DFT results

O-vacancy defect near the interface between HfO$_2$ and Ge(001) (0.2 Å into the amorphous HfO2 from interface 2, the lower (001) face of Ge against HfO2, at a site bonded to 2 Ge + 1 Hf) was studied in HSE06 hybrid DFT (remark: one site in one model; a metastable level; includes a wider rearrangement of the stack; the carrier is trapped on other atoms nearby; a lower structure may be missing; this method missed its lab check), where its transition level above valence band of Ge (+2/+1) equals 0.07 eV, its transition level below conduction band of Ge (+2/+1) equals 0.59 eV, its transition level above valence band of amorphous HfO2 (+2/+1) equals 1.86 eV and its transition level below conduction band of amorphous HfO2 (+2/+1) equals 3.70 eV.

a regular Ge-Ge bond with added 2 H near the interface of nitrided GeO2 on Ge(001) (1.1 Å into the Ge from interface 2) was studied in HSE06 hybrid DFT (remark: one site in one model; one charge is only metastable; the passivant doesn't stay bonded at the defect; its depth differs with its charge; this method missed its lab check), where its transition level above valence band of Ge (+4/+3) equals -0.23 eV, its transition level above valence band of Ge (+4/+2) equals -1.31 eV and its transition level above valence band of Ge (+3/+2) equals -2.40 eV.